First-principles data

PbMg₂Se₃ in P3̄m1 was studied in LDA (VWN)+SOC, where its mean electron mass equals 0.27 electron masses. A 2D form of bismuth sulfide (Bi₂S₃) (both in-plane lattice constants changed by +2%) was studied in DFT-r2SCAN, where its mean electron mass equals 0.16 electron masses. ordered Mg₀.₅Zn₀.₅Br₂ in P2/m was studied in PBEsol+D3, where its mean electron mass equals 0.33 electron masses. Within vdW-DF, MgZn₂O₃ in Imm2 (ε_[010] = +2%, uniaxial) is found to have a mean electron mass of 0.25 electron masses. Within PBEsol+U, MgNiTi₂O₆ in R3 is found to have a mean electron mass of 2.39 electron masses. Within DFT-r2SCAN, BaSrZr₂O₆ in Amm2 (ε_[001] = +2.4%, uniaxial) is found to have a mean electron mass of 0.54 electron masses. La₂Lu₂N₃F₃ in Pm ((001) in-plane biaxial strain of +1%) was studied in DFT-r2SCAN, where its mean electron mass equals 0.78 electron masses. lithium niobate-type zinc metagermanate ((101̄0) in-plane biaxial strain of -1%) was studied in DFT-PBE, where its mean electron mass equals 0.21 electron masses.